Q: What does optB88-vdW on rev-vdW-DF2 geometries give for an ordered monolayer of the phosphonic acid C11H25O3P (R-PO(OH)2 → RPO3H* + ½ H2, R = undecyl) on adsorbate-free Al(111) surface (coverage 3.63 molecules nm⁻², 1 per surface cell) (remark: not checked against measurements; a thicker slab binds a little more weakly)?
A: The energy change per molecule on reaction of the gas with the uncoated surface (negative if energy is released) is -3.87 eV.

Q: What does rev-vdW-DF2 give for an ordered monolayer of the phosphonic acid C11H25O4P (R-PO(OH)2 → RPO3H* + ½ H2, R = 11-hydroxyundecyl) on adsorbate-free TiN(100) (coverage 4.48 molecules nm⁻², 2 per surface cell) (remark: not checked against measurements)?
A: The energy change per molecule on reaction of the gas with the uncoated surface (negative if energy is released) is -4.02 eV, the SAM formation energy per area vs the unfunctionalized surface and gas-phase precursor (favorable when negative) is -18.0 eV/nm² and the bare-surface work function Φ_0 is 3.19 eV.